Computed values

crystal, symmetry, case, method, remark, electronic density of states near the Fermi level (within about 0.4 eV) [states/eV per atom]
NiAs-type PtSn, P63/mmc, "neutral point defect V_Pt, 32-atom cell", MS2, -, 0.394
ordered Ta0.5Nb0.5C, P-6m2, "neutral point defect Ta_Nb, 32-atom cell", PBEsol, "doubtful: the k-mesh, or the interpolation on it, may be too coarse", 0.387
Hf6TaC7, C2/m, "B substituting for C (site 3 of 4), 14.3% B", PBEsol, -, 0.178
TaReS2Te2, Imm2, "neutral point defect V_S (next to 2 Re and 1 Ta), 24-atom cell", r²SCAN, -, 0.504